Calculations on the (110) orthorhombic YHgCd₂ surface (Cmcm, no. 63) with RPBE yield a ΔE_H (RPBE) of 0.02 eV.
Calculations on the (100) tetragonal SrCu₄Sn₂ surface (I4/mcm, no. 140) with RPBE yield a ΔE_H (RPBE) of -0.05 eV, a ΔE_O (RPBE) of 0.06 eV and a difference in energy of adsorption (H minus O) at the GGA-RPBE level of -0.10 eV.
Calculations on the (112) tetragonal DyNi₂B₂C surface (I4/mmm, no. 139) with RPBE yield a ΔE_H (RPBE) of -0.559 eV, an adsorption energy of CO calculated with the RPBE functional of -1.50 eV and a difference in adsorption energy (H minus CO) calculated with the RPBE functional of 0.94 eV.
With RPBE, we obtain for the (101̄1) hexagonal ScZr surface (P6̄m2, no. 187) a ΔE_H (RPBE) of -1.001 eV.